{"compound": "Al(CH3CH(CH2)CH3)2Cl on Al-terminated Al3Ta(110)", "method": "rev-vdW-DF2", "remark": "a pose with a barely broken bond is lower; some starts fell apart, so it may be short-lived", "zero-point energy change on adsorption [eV]": -0.03, "net Bader charge on the adsorbate [e]": -1.06, "work function change on adsorption (one adsorbate per 1.86 nm²) [eV]": -0.14, "highest harmonic wavenumber of the adsorbate [cm-1]": 3003}
{"compound": "hydroxylated α-Al2O3(0001) termination with 15.3 μ-OH/nm²", "system": "C atom (bonded to H, 2 C and Mg; one of 5 alike) of intact adsorbed MgCp2, coverage = 0.73/nm2", "method": "r²SCAN ΔSCF on r²SCAN+rVV10 geometries", "remark": "its lab check passed, but had no case like this; partly dissociated, with a bond stretched by over 18%", "core-level C 1s binding energy (from the vacuum level of the adsorbate-free surface, calibrated to one measured line) [eV]": 287.80}
{"compound": "HfSiO4", "space_group": "I41/amd", "system": "Ge on Hf's site, charge -1, spin 1/2, about C2v symmetry, nucleus: Si with 4 O at 1.62 to 1.63 Å, 3.7 Å from the atom with the most spin, mean of 2 alike", "method": "DD-PBE0 on HSE06 geometries", "remark": "this charge is never the stable one; the isotropic part lacks core polarization", "isotropic ²⁹Si hyperfine coupling a [MHz]": -13.0, "axial ²⁹Si hyperfine coupling b (A∥ = a + 2b) [MHz]": -1.55}
{"compound": "beta-Si3N4", "space_group": "No. 176", "system": "phosphorus dopant on a silicon site, net spin moment: 1 μB for charge -2, 0 μB for charge -3", "method": "HISS", "remark": "it has rearranged away from the named sites; one charge is never the lowest (negative U); this method missed its lab check", "transition level above valence band (-2/-3) [eV]": 5.28, "transition level below conduction band (-2/-3) [eV]": 1.35}
{"compound": "AlMe2(OiPr) adsorbed on bare Rh(111)", "system": "adsorbed without dissociation, 1.01/nm²", "method": "r²SCAN+rVV10", "remark": "partly dissociated, with a bond stretched by over 18%; at best metastable, as a reacted form is lower in r2SCAN+rVV10", "deformation energy of the surface [eV]": 0.22, "deformation energy of the adsorbate [eV]": 2.55, "interaction energy of the deformed adsorbate and surface [eV]": -5.50, "nonlocal dispersion term of the adsorption energy [eV]": -0.77}
{"compound": "TiSi2", "space_group": "No. 70", "system": "silver dopant on a silicon site", "method": "r2SCAN", "Bader charge of Ag [e]": -0.58, "magnetic moment of Ag [μB]": 0.0, "relaxation volume [Å³]": 8.6, "shortest Ag-Si distance [Å]": 2.59, "shortest Ag-Ti distance [Å]": 2.66}
{"compound": "iridium thermal ALD on the Ir(111) surface by alternating Ir(CH2CHCH2)3 and N2H4 pulses", "system": "doses: 10 Pa for 2 s then 100 Pa for 10 s, with 5 s purges", "method": "a mean-field microkinetic model on r²SCAN+rVV10//rev-vdW-DF2 (worse than guessing on published processes)", "remark": "this model missed its lab check; the precursor already loosens a ligand as it lands; the model has no sink for the precursor's carbon, so any that stays limits growth; self-limited growth, with solid C favoured", "net Ir growth per cycle (200 °C) [atoms/nm²]": 0.68}
{"compound": "cleavage of the CF2CFCF2–F bond in gas-phase C3F6", "system": "parent molecule: hexafluoropropene", "method": "CCSD(T)//ωB97X-D3(BJ)", "remark": "not checked against measurements", "bond dissociation energy at 0 K [eV]": 5.12}